{"formula": "InAgMg₂Se₄", "sg": "I4̄2m", "case": "at 4 gigapascals", "xc": "r2SCAN", "static ε_r": 7.8}
{"formula": "Zn₂InZr", "sg": "P4/mmm", "xc": "optB88-vdW", "V/N [Å^3/atom]": 18.5}